MACE-MPA-0 (machine-learned potential) predicts that Ba2MgSeO6 in Fm-3m (-2.4% biaxial strain in the (001) plane) has a volume of 13 Å³/atom. WC predicts that Ge3Sn5 in Fmm2 (remark: doubtful: it includes the strain energy of another functional's geometry) has a formation energy of 0.0 eV/atom. r2SCAN+rVV10 predicts that ordered Bi2S0.5Se0.5Te2 in No. 160 (+2% [11-20] uniaxial strain) has a lattice constant a of 4.295 Å, a lattice constant c of 60.44 Å, a density of 7.429 g/cm³, a mean distance to the nearest neighbour of 3.023 Å, a shortest distance from S to its first shell of neighbours of 3.010 Å and a longest distance from S to its first shell of neighbours of 3.039 Å. DFT (PBEsol) gives GaCoFeRu in No. 216 a lattice constant a of 5.798 Å, a density of 9.732 g/cm³ and a mean distance to the nearest neighbour of 2.511 Å. DFT (r2SCAN) predicts that AgHF2 in P63/mmc (+0.8% biaxial strain in the (0001) plane) has a volume of 14 Å³/atom. DFT (r2SCAN) gives ordered Ba0.5Ca0.5Mg2Sb2 in No. 65 a volume of 30 Å³/atom. DFT (PBEsol) gives GdSH in No. 129 (under an applied pressure of 4 GPa) a lattice constant a of 3.734 Å, a lattice constant c of 6.275 Å, a density of 7.224 g/cm³, a mean distance to the nearest neighbour of 2.449 Å, a shortest distance from S to its first shell of neighbours of 2.756 Å and a longest distance from S to its first shell of neighbours of 2.829 Å. rigid-ion Morse (force field) predicts that Ti2Ba3O7 in No. 44 (biaxially strained by -3% in the (010) plane, cell otherwise fixed) (remark: doubtful) has an energy relative to the unstrained cell of 24.23 meV/atom and a mean in-plane stress, positive in tension of -9.885 GPa. DFT-LDA gives Ga5RuU in No. 123 (remark: not the ground state; doubtful) a volume of 17 Å³/atom. r2SCAN-L predicts that Zr4B3C in No. 221 has a volume of 14 Å³/atom. rSCAN predicts that Ba3SiO5 in No. 140 has a calculated band gap of 4.0 eV. DFT (PBEsol) gives AlNi2AgTe4 in No. 121 (at the lattice parameters of AgZn2AlTe4) a density of states within about 0.2 eV of the Fermi level of 0.758 states/eV per atom, a shear modulus (Hill average) of 15.21 GPa, a Young's modulus (Hill average) of 39.84 GPa, an elastic constant C11 of 49.35 GPa, an elastic constant C12 of 26.33 GPa and an elastic constant C13 of 28.87 GPa. LAK gives Na6CdSn2 in C2/m (-3% biaxial strain in the (100) plane) a calculated band gap of 0.0 eV. r2SCAN+rVV10 predicts that ScSe in No. 194 has a density of states within about 0.2 eV of the Fermi level of 0.626 states/eV per atom, a mean Fermi velocity of 3.402 10⁵ m/s, a shear modulus (Hill average) of 53.84 GPa, a Young's modulus (Hill average) of 134.6 GPa, an elastic constant C11 of 137.5 GPa and an elastic constant C12 of 44.19 GPa.